DFT results

When Ti2NbC (C2/m) is calculated with DFT (r2SCAN), the electronic DOS in a window of about ±0.2 eV centered on the Fermi energy is 0.824 states/eV per atom and the mean Fermi velocity ⟨v$_F$⟩ is 3.079 10⁵ m/s. When tetragonal MnCuTe$_2$ (P$\bar{4}$m2) is calculated with DFT (r2SCAN), the electronic DOS in a window of about ±0.4 eV centered on the Fermi energy is 0.445 states/eV per atom, the near-E$_F$ spin polarization is 67.06 % and the maximum local spin moment is 4.302 Bohr magnetons. When Pt substituting for Cu in CuPS3 (P42/mnm) (25% Pt) is calculated with hybrid DFT (HSE06), the total spin magnetic moment of the cell is 1 Bohr magnetons and the maximum local spin moment is 0.409 Bohr magnetons. When a tetragonal GaFeV(110) slab (I4mm) (film thickness 10.0 Å) is calculated with hybrid DFT (HSE06), the computed bandgap is 0.0 eV. We ran optPBE-vdW on a neutral H interstitial in Mn6Ga5 (P63/mmc) (44-atom cell) and found that its electronic DOS in a window of about ±0.4 eV centered on the Fermi energy is 0.844 states/eV per atom, its near-E$_F$ spin polarization is -17.35 %, its total spin magnetic moment of the cell is 61.11 Bohr magnetons and its maximum local spin moment is 2.840 Bohr magnetons. We ran SevenNet-0 (machine-learned potential) on monoclinic NiZnMg$_2$O$_4$ (Pm) (remark: doubtful: the cell and its end members may not have kept one structure) and found that its energy of mixing ΔE$_{mix}$ (reference states: MgZnO$_2$ and MgNiO$_2$, both in space group P3m1) is 32.31 meV/atom. We ran DFT (r2SCAN) on a neutral vacant gallium site (Vac$_{Ga}$) in rhombohedral Al$_4$Ga$_3$P$_7$ (R3) (28-site supercell) and found that its total spin magnetic moment of the cell is 3 Bohr magnetons and its maximum local spin moment is 0.387 Bohr magnetons. When monoclinic ordered PtSe$_{1.5}$Te$_{0.5}$ (Pm) is calculated with HSE06+D3(BJ), the electronic DOS in a window of about ±0.4 eV centered on the Fermi energy is 0.207 states/eV per atom. When Cu4Al2InGaO8 (C2/m) is calculated with hybrid DFT (HSE06), the average distance from Ga to its 6 nearest neighbors is 2.005 angstrom and the average distance from In to its 6 nearest neighbors is 2.122 angstrom. When MgAuSb (I-4m2) (under -2% of biaxial strain in the (001) plane) is calculated with DFT (r2SCAN), the electronic DOS in a window of about ±0.4 eV centered on the Fermi energy is 0.136 states/eV per atom. We ran TM on a neutral platinum interstitial (Pt$_{i}$) in tetragonal Pt$_3$IrBa$_2$Ge$_4$ (P$\bar{4}$m2) (30-site supercell) and found that its electronic DOS in a window of about ±0.4 eV centered on the Fermi energy is 0.487 states/eV per atom. When an arsenic substitutional on sulfur (As$_{S}$) (site 3 of 3) in monoclinic SnTiS$_2$Se$_2$ (Cm) (1 of 12 replaced) is calculated with DFT-PBEsol, the electronic DOS in a window of about ±0.4 eV centered on the Fermi energy is 0.319 states/eV per atom.